Formula; Case; Method; Remark; Lower bound of log10 of the TiN(100)-to-Si₃N₄ uptake-rate ratio at 150 °C; Lower bound of log10 of the TiN(100)-to-Si₃N₄ uptake-rate ratio at 250 °C; Lower bound of log10 of the TiN(100)-to-Si₃N₄ uptake-rate ratio at 350 °C; Upper end of the estimated range of log10 of the TiN(100)-to-Si₃N₄ uptake rate ratio at 150 °C; Upper end of the estimated range of log10 of the TiN(100)-to-Si₃N₄ uptake rate ratio at 250 °C; Upper end of the estimated range of log10 of the TiN(100)-to-Si₃N₄ uptake rate ratio at 350 °C
bare TiN(100) surface relative to an amorphous Si₃N₄ surface with NH₂ and NH densities of 4.3 and 4.3 nm⁻²; "initial uptake of bis(cyclopentadienyl)ruthenium after the inhibitor butanal (100 Pa; a full layer wherever it stays), precursor at 10 Pa"; transition-state theory on r2SCAN+rVV10 (no better than guessing on published processes); "this method missed its lab check on sticking probabilities; first steps on ideal surfaces, not a film's selectivity; one patch of a glass that a learned potential made; the limits are for a further step that takes 1 s or no time; the slab has a lower form; this approach missed its lab check on selectivity; uptake on TiN(100) is rough"; -26.1; -23.3; -21.4; -14.5; -11.6; -9.5